Simulation summary

one-shot HSE06 on r²SCAN+rVV10 orbitals and geometries predicts that a free-standing (-111) film of 5 cation layers cut from monoclinic (P21/c) ZrO2 (with 6 H2O taken up on each face per 44 Å² cell) (remark: this method missed its lab check; some molecules are loosely bound and turn easily; sensitive to the arrangement of H; the k-mesh can miss a band edge) has an ionization energy (IE) from the bulk VBM to the mean vacuum level of the two faces of 7.03 eV.
one-shot HSE06 on r²SCAN+rVV10 orbitals and geometries gives a substrate-free ultrathin film of anatase-type TiO2 (parent space group I41/amd, (112) orientation, 3 cation layers) (nothing adsorbed on either face) (remark: this method missed its lab check; the k-mesh can miss a band edge) an ionization energy (IE) from the bulk VBM to the mean vacuum level of the two faces of 8.89 eV.
r²SCAN+rVV10 gives an unsupported 8-cation-layer HfO2 (112) slab cleaved from the tetragonal P42/nmc phase (Miller indices refer to a 3.6 × 3.6 × 5.2 Å cell, 3 O per 36 Å² cell on each surface replaced by 2 F each) (remark: not checked against measurements; the film left that phase as it relaxed, and what it became depends on the search; the k-mesh can miss a band edge) an energy from the valence band maximum to the vacuum level (average of both surfaces) of 9.91 eV, an EA (average of both surfaces) of 4.58 eV and a calculated band-gap energy (counting any surface states) of 5.34 eV.
HSE06 on r²SCAN+rVV10 geometries predicts that a free-standing θ-Al2O3(-201) slab (C2/m) with 4 cation layers (pristine surface, indexed using lattice parameters 11.8, 2.9 and 5.6 Å) (remark: not checked against measurements; the film left that phase as it relaxed, and what it became depends on the search; the k-mesh can miss a band edge) has an energy from the valence band maximum to the vacuum level (average of both surfaces) of 8.78 eV, an EA (average of both surfaces) of 2.69 eV and a calculated band-gap energy (counting any surface states) of 6.10 eV.
HSE06 on r²SCAN+rVV10 geometries predicts that an unsupported 6-cation-layer Hf0.5Zr0.5O2 (001) slab cleaved from the monoclinic P21/c phase (alternate-plane Hf/Zr ordering, 2×1 lateral supercell, bare surfaces) (remark: this method missed its lab check; the k-mesh can miss a band edge) has an ionisation potential from the bulk valence band maximum at the higher-vacuum-level face of 9.03 eV and an E_vac − E_VBM(bulk) on the side with the lower vacuum level of 8.50 eV.
one-shot HSE06 on r²SCAN+rVV10 orbitals and geometries gives a free-standing (-111) film of 6 cation layers cut from monoclinic (P21/c) Hf0.5Zr0.5O2 (Hf and Zr in alternate planes, bare, doped with 2 La for Hf and 1 O vacancy per 44 Å² cell, dopants in the second cation layer) (remark: not checked against measurements; includes a move of the O vacancy to the surface; the k-mesh can miss a band edge) an IP (surface near the dopants) of 7.52 eV, an ionization potential on the side away from the dopants of 7.57 eV, an E_vac − E_CBM at the surface near the dopants of 2.29 eV, a depth of the conduction band minimum below the vacuum level of the far face of 2.34 eV and a calculated band-gap energy (counting any surface states) of 5.23 eV.
r²SCAN+rVV10 predicts that a (10-10)-cut slab of B4 (wurtzite, P63mc) ZnO with 6 cationic layers and vacuum on both sides (in-plane cell optimized, areas taken as A0 (as cut), no surface passivation) (remark: not checked against measurements; the k-mesh can miss a band edge) has an energy from the valence band maximum to the vacuum level (average of both surfaces) of 5.95 eV, an EA (average of both surfaces) of 4.79 eV and a calculated band-gap energy (counting any surface states) of 1.16 eV.
HSE06 on r²SCAN+rVV10 geometries predicts that a free-standing (001) film of 3 cation layers cut from rutile (P42/mnm) SnO2 (bare) (remark: not checked against measurements; the k-mesh can miss a band edge) has an energy from the valence band maximum to the vacuum level (average of both surfaces) of 7.25 eV, an EA (average of both surfaces) of 5.20 eV and a calculated band-gap energy (counting any surface states) of 2.05 eV.
r²SCAN+rVV10 gives a (-201)-oriented freestanding β-Ga2O3 (C2/m) film 6 cation layers thick (indexed with a = 12.2 Å, b = 3.0 Å, c = 5.8 Å, (2×1) slab, each surface with 2 adsorbed HCl per 45 Å²) (remark: not checked against measurements; sensitive to the arrangement of H; the k-mesh can miss a band edge) an energy from the valence band maximum to the vacuum level (average of both surfaces) of 7.53 eV, an EA (average of both surfaces) of 5.39 eV and a calculated band-gap energy (counting any surface states) of 2.14 eV.
one-shot HSE06 on r²SCAN+rVV10 orbitals and geometries predicts that a (10-10)-cut slab of B4 (wurtzite, P63mc) GaN with 4 cationic layers and vacuum on both sides (nothing adsorbed on either face) (remark: not checked against measurements; the k-mesh can miss a band edge) has an energy from the valence band maximum to the vacuum level (average of both surfaces) of 6.47 eV, an EA (average of both surfaces) of 3.67 eV and a calculated band-gap energy (counting any surface states) of 2.79 eV.
r²SCAN+rVV10 predicts that an unsupported 6-cation-layer ZrO2 (101) slab cleaved from the tetragonal P42/nmc phase (bare slab, Sr-doped in the central layers, 1 Zr replaced and 1 O removed per 45 Å² cell, indexed to a 3.6 × 3.6 × 5.2 Å cell) (remark: not checked against measurements; the doped film is only metastable; the k-mesh can miss a band edge) has an ionization potential (IP) at the face with the higher vacuum level of 7.17 eV, an ionization energy (IE) on the side with the lower vacuum energy of 7.02 eV, an electron affinity of the surface with the higher vacuum level of 2.84 eV, an electron affinity of the surface with the lower vacuum level of 2.69 eV and a calculated band-gap energy (counting any surface states) of 4.33 eV.